First-principles data

According to GGA-PBEsol, W2S5O (space group #12) (remark: doubtful: the cell and its end members may not have kept one structure) has an energy of mixing ΔE_mix (reference states: WO3 and WS3, both in space group P4/nmm) of 16.68 meV per atom. At the LDA level, W2SO5 (space group #99) (remark: doubtful: it includes the strain energy of another functional's geometry) shows an energy of mixing ΔE_mix (reference states: WO3 and WS3, both in space group P4/nmm) of 60.19 meV per atom. According to r²SCAN+rVV10, W2S3O3 (space group #12) (remark: doubtful: the cell and its end members may not have kept one structure) has an energy of mixing ΔE_mix (reference states: WO3 and WS3, both in space group P4/nmm) of 18.27 meV per atom.